Calculated properties

NaAgAu2F8 (space group I422) by DFT (PBEsol) => static dielectric constant ε_0 6.0
ferroelectric LiNbO3 (space group R3c) by DFT (PBEsol) => static dielectric constant ε_0 38.6 [lab value: static permittivity = 28 (single crystal, along polar axis)]
CsRb3H4 (cesium rubidium hydride) (space group Pm-3m) by DFT (PBEsol) => static dielectric constant ε_0 9.7
Al2GaIn2N6Sc (space group Cm) by DFT (PBE) => static dielectric constant ε_0 11.8